Computed values

When SmO(OH) (space group P21/m) is calculated with vdW-DF-cx, the crystal density is 6.44 g/cm3 and the energy relative to competing phases is -28 meV per atom.
When Au2 La1 Si2 (space group I4/mmm) is calculated with the RPA on formation and cohesion (on PBEsol's orbitals), the formation energy from exact exchange plus RPA correlation (EXX+RPA) is -0.64 eV atom⁻¹.
We ran r2SCAN on alpha-ThSi2-type LaGe2 (space group I41/amd) and found that its cell volume per atom is 24.1 Å³ per atom.
When Mn2 Na1 O4 (space group C2/m) (double counting: following, kelvin: 600) is calculated with PBEsol+DMFT at 600 K, the spectral weight on magnetic ions normalised to the total at the poorer edge of the DMFT energy gap, assigned 0 if there is no gap or a broad band sets it is 26 %.
When Nb9Se (space group P4/mmm) is calculated with r2SCAN+rVV10, the crystal density is 8.57 g/cm3, the energy relative to competing phases is 97 meV per atom, the cohesion energy is 6.46 eV atom⁻¹ and the electronic DOS g(EF) is 1.05 per eV per atom.
We ran PBEsol on As4 Co4 Cs1 Na1 (space group P4/mmm) and found that its magnetic moment is 0.00 μ_B/atom.
We ran r2SCAN on Ba1 Cd1 Mg2 Pb2 (space group Amm2) and found that its magnetic moment is 0.00 μ_B/atom.
Experimentally, LuTaO4 (phase not stated) has a density of 9.75 g/cm³. When M-type LuTaO4 (space group C2/c) is calculated with PBE, the crystal density is 9.54 g/cm3, the energy relative to competing phases is 9 meV per atom and the cohesion energy is 7.34 eV atom⁻¹.